Formula  Space group  Case  Method  Remark  Specific surface energy [J/m2]
Ti2GeSeS4  #11  (1 0 -1)-oriented surface  r2SCAN  -  0.07
lanthanum copper nickel oxide (LaCu3Ni4O12)  #204  (1 1 0)-oriented surface  r2SCAN  -  1.31
lithium thallium silver fluoride (Li7TlAg32F40)  #1  (0 1 0)-oriented surface  r2SCAN  may be polar  0.51
Sc-Zr-Ni-Sn compound Sc3Zr2Ni5Sn5  #44  (1 5 2)-oriented surface, nonmagnetic calculation  r2SCAN  -  1.59